Computed values

Calculations on Ge3Te4 in R-3m with r²SCAN yield a lowest principal value of ρ_e-ph at 300 K from the r2SCAN functional of 55.97 micro-ohm cm, a r2SCAN electrical resistivity anisotropy ratio (max/min) of 2.55, an electrical resistivity due to phonon scattering at 77 K, calculated with Ziman's formula and the r2SCAN functional of 15.33 micro-ohm cm, a temperature coefficient of resistivity (TCR) due to electron-phonon scattering at 300 K, calculated with r2SCAN of 0.342 % per K, a Drude mean free time of electrons at 300 K from the r2SCAN functional of 4.3 fs and an unscreened plasma frequency ω_p from the r²SCAN functional of 4.05 eV.

Calculations on Tb5AsSe5 in C2/m with r²SCAN yield a lowest principal value of ρ_e-ph at 300 K from the r2SCAN functional of 23.84 micro-ohm cm.

With r²SCAN, we obtain for rhombohedral HgPb₄ in R3̄m a lowest principal value of ρ_e-ph at 300 K from the r2SCAN functional of 38.59 micro-ohm cm.

With r²SCAN, we obtain for kotulskite (PdTe) in P63/mmc a lowest principal value of ρ_e-ph at 300 K from the r2SCAN functional of 22.31 micro-ohm cm, a r2SCAN electrical resistivity anisotropy ratio (max/min) of 1.56, an electrical resistivity due to phonon scattering at 77 K, calculated with Ziman's formula and the r2SCAN functional of 6.20 micro-ohm cm, a temperature coefficient of resistivity (TCR) due to electron-phonon scattering at 300 K, calculated with r2SCAN of 0.343 % per K, a Drude mean free time of electrons at 300 K from the r2SCAN functional of 5.1 fs and an unscreened plasma frequency ω_p from the r²SCAN functional of 5.71 eV.

Calculations on monoclinic Zr₆C₃O₂ in C2/m with r²SCAN yield a lowest principal value of ρ_e-ph at 300 K from the r2SCAN functional of 23.24 micro-ohm cm.

Calculations on La4SnTe3 in I4/mmm with r²SCAN yield a lowest principal value of ρ_e-ph at 300 K from the r2SCAN functional of 27.67 micro-ohm cm.

With r²SCAN, we obtain for rhombohedral Zr₃TaC₂N₂ in R3̄m a lowest principal value of ρ_e-ph at 300 K from the r2SCAN functional of 18.43 micro-ohm cm.

Calculations on tetragonal LiCu₂Se₂ in P4̄m2 with r²SCAN yield a lowest principal value of ρ_e-ph at 300 K from the r2SCAN functional of 27.49 micro-ohm cm, a r2SCAN electrical resistivity anisotropy ratio (max/min) of 11.71, an electron-phonon resistivity at 77 K in the Ziman approximation of 6.96 micro-ohm cm, a temperature coefficient of resistivity (TCR) due to electron-phonon scattering at 300 K, calculated with r2SCAN of 0.357 % per K, a Drude mean free time of electrons at 300 K from the r2SCAN functional of 17.1 fs and an unscreened plasma frequency ω_p from the r²SCAN functional of 2.69 eV.

Calculations on Er4GaS2 in Cmcm with r²SCAN yield a lowest principal value of ρ_e-ph at 300 K from the r2SCAN functional of 63.19 micro-ohm cm.

Calculations on orthorhombic MgNiP in Pnma with r²SCAN yield a lowest principal value of ρ_e-ph at 300 K from the r2SCAN functional of 18.18 micro-ohm cm.

With r²SCAN, we obtain for orthorhombic ordered HoGe₀.₂₅Si₀.₇₅ in Pmm2 a lowest principal value of ρ_e-ph at 300 K from the r2SCAN functional of 12.20 micro-ohm cm.

With r²SCAN, we obtain for Zr2InC MAX phase in P63/mmc a lowest principal value of ρ_e-ph at 300 K from the r2SCAN functional of 11.35 micro-ohm cm.